Simulation summary

We ran r2SCAN on Tb12P3Se10 (R3) and found that its bulk modulus is 76 GPa.
We ran r2SCAN on AlTc3Sc2 (P6_3/mmc) and found that its net magnetic moment is 0.00 μB/atom.
We ran r2SCAN on In2ZnRbP3 (Ama2) and found that its shear modulus is 20 GPa and its Young's modulus is 52 GPa.
When Cs2BeTiO4 (F-43m) is calculated with PBE0, the volume is 16.2 Å³/atom.
When TaCa2N3 (Cmc2_1) is calculated with HSE06, the calculated least direct gap is 4.16 eV.
We ran r²SCAN+rVV10 on TlBi2SbTe2I6 (C2) and found that its net magnetic moment is 0.00 μB/atom.
We ran r2SCAN on BiInNaSb3 (Pnma) and found that its volume is 33.9 Å³/atom.
When Cu2MgSiSe4 (Pmn21) is calculated with TASK, the calculated excess of the least direct gap over the band gap in TASK is 0.00 eV.
We ran r2SCAN on Y4CN (Imma) and found that its net magnetic moment is 0.00 μB/atom.
We ran phonons alone in r²SCAN, at 300 K on Pd2Ga (Pnma) and found that its mean free path of electrons at 300 K in r2SCAN is 8.3 nm.
When BiSb3O6 (P2_13) is calculated with HSE06, the calculated least direct gap is 4.19 eV, the calculated band gap with spin-orbit coupling is 3.93 eV, the density is 5.03 g/cm³ and the energy above competing phases is 115 meV/atom.
We ran r2SCAN on Fe2MgAs2 (P4_2/nmc) and found that its largest atomic moment is 2.96 μB, its magnetisation is 0.00 T and its lead of parallel spins over the best other order is -244.6 meV per magnetic atom.
We ran r²SCAN, Reuss's bound at 300 K on WAl2N4 (R-3) and found that its Reuss bulk modulus at 300 K by r2SCAN is 171.8 GPa.
When CuIr4Ti4Li3Si4 (P-43m) is calculated with r2SCAN, the density is 9.06 g/cm³, the energy above competing phases is 53 meV/atom and the cohesive energy is 5.49 eV/atom.
When Ba2Ge (Fm-3m) (temperature: 300) is calculated with Boltzmann equation in r²SCAN, the mean lattice thermal conductivity in r2SCAN at 300 K is 2.24 W/(m K), the lattice thermal conductivity in its worst direction at 300 K by the Boltzmann equation in r2SCAN is 2.24 W/(m K), the ratio of the best direction's lattice thermal conductivity to the worst's at 300 K by the Boltzmann equation in r2SCAN is 1.00, the mean width of the phonons, as a share of their frequency, at 300 K by the Boltzmann equation in r2SCAN is 4.29 % and the share of the lattice thermal conductivity that is tunnelling between modes at 300 K by the Boltzmann equation in r2SCAN is 4.14 %.
When the (112) face of Ni2ThSi2 (I4/mmm) (no spin) is calculated with PBEsol, the work function is 4.12 eV.
We ran r2SCAN on ε-indium sulfide and found that its lattice thermal conductivity in its best direction at 300 K by the Boltzmann equation in r2SCAN is 4.45 W/(m K).
When ZnMg2F6 (Pnnm) (temperature: 300) is calculated with Boltzmann equation in r²SCAN, the mean lattice thermal conductivity in r2SCAN at 300 K is 9.6 W/(m K), the lattice thermal conductivity in its worst direction at 300 K by the Boltzmann equation in r2SCAN is 6.42 W/(m K), the ratio of the best direction's lattice thermal conductivity to the worst's at 300 K by the Boltzmann equation in r2SCAN is 2.18, the mean width of the phonons, as a share of their frequency, at 300 K by the Boltzmann equation in r2SCAN is 1.80 % and the share of the lattice thermal conductivity that is tunnelling between modes at 300 K by the Boltzmann equation in r2SCAN is 7.00 %.
We ran r²SCAN+rVV10 on Cu2Ge3As2Te2 (Pc) (wavelength: 1064, thickness: 10) and found that its yellowness b* is -4, its chroma C* is 5, its share of sunlight that a flat surface absorbs is 62 %, its transmittance of daylight through a film 10 nm thick is 49 %, its width of the hyperbolic range of photon energy is 1.03 eV and its contrast of the reflectance between polarisations at 1064 nm is 60 points.
In the lab, GaN (wurtzite, P63mc) shows a thermal conductivity of 2.25 W/(cm K) (300 K). When 6H-gallium nitride (temperature: 300) is calculated with Boltzmann equation in r²SCAN, the mean lattice thermal conductivity in r2SCAN at 300 K is 161.0 W/(m K), the lattice thermal conductivity in its worst direction at 300 K by the Boltzmann equation in r2SCAN is 128.84 W/(m K), the ratio of the best direction's lattice thermal conductivity to the worst's at 300 K by the Boltzmann equation in r2SCAN is 1.37, the mean width of the phonons, as a share of their frequency, at 300 K by the Boltzmann equation in r2SCAN is 0.20 % and the share of the lattice thermal conductivity that is tunnelling between modes at 300 K by the Boltzmann equation in r2SCAN is 0.00 %.
We ran r²SCAN+U on V2CaO4 (C222_1) and found that its bulk modulus is 183 GPa.
When Zr5Pb10Ba6O16Se4S6 (I4/mmm) is calculated with r2SCAN, the volume is 20.6 Å³/atom.
We ran r2SCAN on Nb2In5S4 (P-3m1) and found that its formation energy is -0.70 eV/atom.
We ran r²SCAN+rVV10 on BaBe11As2P6 (I-4m2) and found that its formation energy is -0.42 eV/atom.